Mn4CP [I422, #97] by PBEsol+SOC (remark: doubtful: the result may owe much to the strain of another method's geometry) → mean density of states in a window of roughly ±0.2 eV centred on EF 1.363 states/eV per atom, maximum site-projected spin moment 2.106 μ_B
BaIrSiO6 [P312], +2% uniaxial strain along [11-20] by optB86b-vdW → mean density of states in a window of roughly ±0.2 eV centred on EF 0.644 states/eV per atom, spin polarisation in the vicinity of the Fermi level 27.72 %, maximum site-projected spin moment 0.771 μ_B
indium antimony telluride (In3SbTe2) [Immm, #71], external pressure of 2 GPa by HISS+SOC → mean density of states in a window of roughly ±0.2 eV centred on EF 0.234 states/eV per atom
Ga2AlBSb4 [P3m1, #156], +2% biaxial strain in (0001), no Poisson relaxation by rev-vdW-DF2 → mean density of states in a window of roughly ±0.2 eV centred on EF 0.058 states/eV per atom, E_strain 8.470 meV/atom, half-trace of the in-plane stress tensor (compression negative) 2.330 GPa